According to HSE06 ΔSCF on r2SCAN+rVV10 geometries, a surface Hf atom (bonded to 6 O; 2.3 Å below the adsorbate-free surface's top heavy atom) beside intact adsorbed Hf(NMe2)4 on hydroxylated monoclinic HfO2(-111), with 2.3 terminal OH, 2.3 bridging OH and 2.3 H2O per nm² (coverage 0.76 per nm²) (remark: its lab check passed, but had no case like this; its calibration, in a metal, may not carry over; at best metastable, as a reacted form is lower; a bond of the surface opens; less sure for a transition metal in a compound) has a binding energy E_b of the hafnium 4f7/2 level with respect to the vacuum level of the surface without adsorbates (calibrated to one measured line) of 20.92 eV.